Calculated properties

- Li + Cl system (two neutral atoms in free space), energetically lowest electronic state obtained: scalar-relativistic r²SCAN HOMO energy at 0.25 Å -4.27 eV, HOMO energy at 0.3 Å -5.96 eV, HOMO energy at 0.35 Å -6.18 eV, HOMO energy at 0.4 Å -5.98 eV, HOMO energy at 0.45 Å -5.69 eV, HOMO energy at 0.5 Å -5.41 eV
- CoH(PF3) adsorbate on Co(0001): rev-vdW-DF2 (remark: a ligand is bound by another atom than usual; some starts fell apart, so it may be short-lived) d_min(Co_ads-Co_surf) 2.20 Å, closest P(ads)–Co(surf) contact 2.04 Å, closest H(ads)–Co(surf) contact 1.77 Å, longest intra-adsorbate F-P bond length 1.70 Å, internal Co-F bond length of the adsorbate 2.14 Å, internal Co-H bond length of the adsorbate 1.75 Å
- (101)-oriented α-cristobalite SiO2 with 4.9 single surface silanol groups per square nanometer, etch step (*O)2SiF2 + H2O(g) + H2O(g) → (*O)SiF2(OH) + *OH + H2O(g) (H2O breaking the Si-O back bond, with a second H2O as the proton's relay; once the site has reacted with 1 HF), 1.63 nm² supercell: HSE06-D3(BJ)//r²SCAN+rVV10 (remark: not checked against measurements) pre-reaction coadsorption energy of the two molecules (negative values indicate binding) -1.34 eV, ΔE_rxn with reactants and products at infinite separation -0.16 eV, E(separated products) − E(separated reactants) at the best site found -0.26 eV, reaction energy before product desorption (relative to isolated reactants) -0.74 eV, E_des of the gaseous product 0.58 eV
- amorphous In-Ga-Zn oxide (In:Ga:Zn = 1:3:6), O atom (bonded to 1 In and 3 Zn at 1.93 to 2.14 Å), defect-free, quenched sample 3: r²SCAN with semicore states (remark: such values missed their lab check; a learned potential made the glass) ¹⁷O C_Q -2.09 MHz